According to derived from HSE06, and from the study of self-trapping (r2SCAN, with the carrier's self-interaction removed), Sr10(O2)(PO4)6 [P-3] has a calculated E_g − STH level depth of 1.52 eV.
According to r2SCAN+rVV10, TaNaSe2 [No. 194] has a calculated smallest direct band-gap energy E_g,dir of 1.46 eV.
According to r2SCAN+rVV10, SnSiF6 [No. 166] has a density ρ of 4.67 g/cm^3, a signed distance to the hull of all other phases (positive above) of 23 meV atom⁻¹ and an E_coh per atom of 4.77 eV per atom.
According to r2SCAN+rVV10, Co2MoScSiAs [No. 31] (remark: the magnetic order is undecided) has a largest local moment of 0.45 μB, a J_s of 0.00 T, a Fermi-level spin polarization magnitude of 0.00 % and a ferromagnetic stabilization energy relative to the lowest competing magnetic order of -3 meV per magnetic atom.
At the r2SCAN meta-GGA level, Os12CsSi10As2 [No. 123] shows a ΔE_f of -0.30 eV per atom.
At the scattering in proportion to the density of states in r2SCAN with spin-orbit coupling level, HgCdIn4Se8 [F-43m] (temperature: 300, doping: 20) shows a Seebeck coefficient at 300 K and a hole concentration of 10²⁰ cm⁻³ (scattering rate proportional to the DOS) of 246 μV K⁻¹.
At the HSE06 hybrid DFT level, BaHgCd2GeS6 [Cc] shows a magnetization M of 0.00 μB per atom.
According to r2SCAN+rVV10, the Zn8Hg7GdPSe8S7(101) surface [No. 8] has an E_surf of 0.47 J/m².
According to r2SCAN+rVV10, Nb3Pb4Se6 [No. 157] has a ΔE_f of -0.68 eV per atom.
According to r2SCAN+U, the Ta4Ti6Hg4O25(100) surface [No. 5] (remark: may be polar) has an E_surf of 0.77 J/m².
At the r2SCAN+U level, ScMn2SbO6 [No. 15] shows a density ρ of 4.99 g/cm^3 and a signed distance to the hull of all other phases (positive above) of -26 meV atom⁻¹.
According to r2SCAN meta-GGA, Y5ZnSn3 [P63/mcm] has a magnetization M of 0.00 μB per atom.
According to r2SCAN meta-GGA, Ta3HgP2S2 [P-6m2] has a ΔE_f of -0.96 eV per atom.
At the DFT (PBEsol) level, NiFeSb [No. 189] shows a shear modulus of elasticity of 44 GPa and an elastic modulus of 109 GPa.
At the r2SCAN+D4 level, monoclinic As2Te3 shows a density ρ of 5.98 g/cm^3 and a signed distance to the hull of all other phases (positive above) of -3 meV atom⁻¹. Experimentally, As2Te3 (C2/m) has a density of 6.25 g/cm³ (monoclinic).
At the r2SCAN meta-GGA level, MnGaN2 [P-4m2] shows a density ρ of 5.46 g/cm^3, a signed distance to the hull of all other phases (positive above) of 184 meV atom⁻¹, an E_coh per atom of 4.35 eV per atom and a density of states at the Fermi energy of 0.21 per eV per atom.
At the HSE06 hybrid DFT level, Zn3B2O6 [No. 2] shows a calculated smallest direct band-gap energy E_g,dir of 4.84 eV, a density ρ of 4.08 g/cm^3 and a signed distance to the hull of all other phases (positive above) of 15 meV atom⁻¹.
According to r2SCAN+U, the VYO3(121) surface [No. 62] (remark: with the H2O split) has a ΔΔE_ads(H2O − NH3) at a metal/metalloid ion site of -0.49 eV.
At the r2SCAN meta-GGA level, Fe2Mn4V5 [No. 166] shows an average energy of a set of vacancies of 2.56 eV.
According to HSE06+D3, Al2Zn3LiCsTe7 [No. 17] has a calculated bandgap energy of 1.62 eV.
According to RPBE, the (2-1-11) surface of Zn7Ga2 [P-31m] (remark: relaxed again to a volume 11% larger than its try's) has an energy of hydrogen adsorption with the revised Perdew–Burke–Ernzerhof (RPBE) functional of 0.51 eV, a RPBE-calculated adsorption energy E_ads for OH of 0.10 eV and a DFT-RPBE adsorption energy of atomic hydrogen minus that of OH of 0.41 eV.
According to r2SCAN+U, V3Sr5O13 [No. 147] has a K_0 of 75 GPa.
According to the study of adsorption in HSE06+D4 (starting from r2SCAN's structures), the (010) surface of Cu7Ge2 [P21/m] has an adsorption energy of hydrogen from HSE06 with the D4 dispersion correction of -0.48 eV, an adsorption energy of sulfur from HSE06 with the D4 dispersion correction of -1.23 eV and a HSE06-D4 adsorption energy of H relative to that of S of 0.76 eV.
According to r2SCAN meta-GGA, AlSr3LiSb2Se2 [No. 14] has a magnetization M of 0.00 μB per atom.
At the DFT (PBEsol) level, the (210) surface of Ti7Ni3Pt6N3 [Pm-3m] (no spin) shows an E_surf of 2.52 J/m².
At the HSE06 hybrid DFT level, Be4SeS3 [Pmn21] shows a calculated smallest direct band-gap energy E_g,dir of 4.70 eV.
At the r2SCAN meta-GGA level, GaScN2 [No. 156] shows a magnetization M of 0.00 μB per atom.
According to r2SCAN meta-GGA, TiSc3C2 [No. 115] has a density ρ of 3.48 g/cm^3, a signed distance to the hull of all other phases (positive above) of 53 meV atom⁻¹, an E_coh per atom of 5.92 eV per atom and a density of states at the Fermi energy of 0.43 per eV per atom.
According to r2SCAN meta-GGA, PtCaSiO5 [No. 55] has a magnetization M of 0.00 μB per atom.
At the r2SCAN meta-GGA level, Cu17SiP9 [No. 119] shows a volume of 13.6 Å³ per atom.
At the r2SCAN meta-GGA level, MoVTiN3 [No. 190] shows a shear modulus of elasticity of 263 GPa and an elastic modulus of 628 GPa.
According to r2SCAN meta-GGA, SnIr4Sb3 [No. 146] has a volume of 18.7 Å³ per atom.